First-principles data

[PET-OMAD-S (machine-learned potential)] ScRh3B2 (space group P6/mmm), +1.5% shear strain between [0001] and [1-100]: strain-induced change in total energy = 0.924 meV per atom, shear component of the stress tensor = 1.616 GPa
[PET-OMAD-S (machine-learned potential)] Ag2HgGeSSe3 (space group Cm), +1% biaxial strain in the (001) plane: strain-induced change in total energy = 0.685 meV per atom, ⟨σ∥⟩ (tension positive) = 0.439 GPa
[optPBE-vdW] metacinnabar (mercuric sulfide), +2% biaxial strain in the (001) plane: strain-induced change in total energy = 2.011 meV per atom, ⟨σ∥⟩ (tension positive) = 0.610 GPa
[LDA] zinc-blende indium(III) antimonide (space group F-43m, #216), +3.6% uniaxial strain along [110]: strain-induced change in total energy = 7.384 meV per atom, stress along the uniaxial loading direction (positive for tension) = 1.991 GPa
[rigid-ion Morse (force field)] lithium niobate-type zinc metagermanate, -1% uniaxial strain along [11-20]: strain-induced change in total energy = 0.970 meV per atom, stress along the uniaxial loading direction (positive for tension) = -3.311 GPa
[PET-MAD-S 1.6 (machine-learned potential)] MgCdHg3S5 (space group R3m, #160), -1.5% biaxial strain in the (10-10) plane: strain-induced change in total energy = 2.121 meV per atom, ⟨σ∥⟩ (tension positive) = -0.940 GPa
[MACE-MPA-0 (machine-learned potential)] BaMg2O3 (space group Immm, #71), -2.25% biaxial strain in the (010) plane: strain-induced change in total energy = 7.563 meV per atom, ⟨σ∥⟩ (tension positive) = -4.233 GPa
[PBEsol] CsY2TlSe4 (space group P-6m2, #187), +0.5% uniaxial strain along [0001]: strain-induced change in total energy = 0.145 meV per atom, stress along the uniaxial loading direction (positive for tension) = 0.317 GPa
[rMS-RPBEl] Be2PN3 (space group Cmc21, #36), +0.75% uniaxial strain along [001]: strain-induced change in total energy = 0.637 meV per atom, stress along the uniaxial loading direction (positive for tension) = 3.949 GPa
[SevenNet-0+D3(BJ) (machine-learned potential)] Bi3AsSe6 (space group R3m, #160), +2% biaxial strain in the (0001) plane, other dimensions held: strain-induced change in total energy = 6.724 meV per atom, ⟨σ∥⟩ (tension positive) = 1.869 GPa
[PBEsol] BaPb3O4 (space group I4mm, #107), +0.75% uniaxial strain along [100]: strain-induced change in total energy = 0.285 meV per atom, stress along the uniaxial loading direction (positive for tension) = 0.600 GPa
[SevenNet-l3i5 (machine-learned potential)] CaRhNiSi2 (space group I-4m2, #119), -1.2% uniaxial strain along [110]: strain-induced change in total energy = 0.849 meV per atom, stress along the uniaxial loading direction (positive for tension) = -1.447 GPa
[r2SCAN] RbBeCl3 (space group Cmc21, #36), +2.4% uniaxial strain along [001]: strain-induced change in total energy = 1.628 meV per atom, stress along the uniaxial loading direction (positive for tension) = 0.789 GPa
[PET-OMat-S (machine-learned potential)] Sc3Ni2Zn (space group P4/mmm), +2.4% biaxial strain in the (100) plane: strain-induced change in total energy = 7.517 meV per atom, ⟨σ∥⟩ (tension positive) = 2.931 GPa
[PBEsol] CaSc2ZrO6 (space group R3), +1.2% shear strain between [11-20] and [0001]: strain-induced change in total energy = 0.394 meV per atom, shear component of the stress tensor = 0.855 GPa
[GFN1-xTB (tight binding)] Sn2GeSi9 (space group P3m1, #156), +2.4% uniaxial strain along [0001]: strain-induced change in total energy = 5.672 meV per atom, stress along the uniaxial loading direction (positive for tension) = 2.997 GPa